Calculated properties

Task: estimate the DFT (r2SCAN) result for As on In's site near the interface of HfO2 on In-terminated InAs(001) (3.5 Å into the InAs from interface 2, the lower cation-terminated (001) face of InAs against HfO2, at a site bonded to 4 As) (remark: one site in one model; shallow levels aren't counted).
Answer: stable charge across the gap of InAs 2 e